| compound | case | functional | remark | lowest principal static dielectric constant | intermediate principal static dielectric constant | largest eigenvalue of the static dielectric tensor |
|---|---|---|---|---|---|---|
| Ruddlesden-Popper Ba5Ti4O13 | stress-free, space group Fmm2, the ideal Ruddlesden-Popper cell's axes a ≤ b, single domain at 0 K and fixed strain | r2SCAN+rVV10 with PBEsol's Born charges and ε∞ | this method missed its lab check; functionals disagree over twofold along one direction; the cell is polar, so this may be a frozen ferroelectric's response | 34.7 | 49.6 | 55.7 |
| rutile TiO2 with 1 Zn for Ti and 1 W for Ti in 16 formula units | lowest arrangement found, stress-free, space group Fmm2, the ideal rutile cell's axes a ≤ b, single domain at 0 K and fixed strain | r2SCAN+rVV10 with PBEsol's Born charges and ε∞ | this method missed its lab check; functionals disagree over twofold along one direction; undoped rutile TiO2 comes out much too soft | 285 | 364 | 399 |
| Pb-doped SrTiO$_3$ perovskite (1 Pb replacing Sr per 8 f.u.) | stress-free, space group R3, pseudocubic axes a ≤ b ≤ c, single domain at 0 K and fixed strain | r2SCAN+rVV10 with PBEsol's Born charges and ε∞ | this method missed its lab check; a very soft mode makes the permittivity uncertain along one axis; the cell is polar, so this may be a frozen ferroelectric's response; omits the quantum motion that keeps real SrTiO3 non-polar | 134 | 300 | 300 |
| perovskite SrZrO3 with 1 In for Zr and 1 interstitial H in 8 formula units | lowest arrangement found, stress-free, space group P1, pseudocubic axes a ≤ b ≤ c, single domain at 0 K and fixed strain | PBEsol | the same calculation in r2SCAN+rVV10 missed its lab check; the cell is polar, so this may be a frozen ferroelectric's response | 28.1 | 31.3 | 40.1 |